First-principles data

Tersoff (force field) run on rhombohedral ordered Si0.5Ge0.5 (R-3m) finished: average volume per atom = 21.3 Å³ per atom